Computed values

Crystal, Space group, Theory, Bulk modulus K [GPa]
Sr2ZnBiP, No. 36, r2SCAN+rVV10, 42
MgCuAgAl, F-43m, r2SCAN, 98
BaMg5Cu2, No. 71, r2SCAN, 38
Y3ZnC, No. 62, r2SCAN, 76
La2AgIn, No. 123, r2SCAN, 52
TaFeB3, Cmcm, r2SCAN, 269
RuRhGa2, No. 225, r2SCAN, 222
AlGeSe3, No. 162, r2SCAN+rVV10, 36
Rh4CuAl5, No. 123, r2SCAN, 196
Au2NbAl, P4/mmm, r2SCAN, 170
Sr5OSe4, I4, r2SCAN+rVV10, 47
Mg3Pd2CuIn3, No. 189, r2SCAN, 83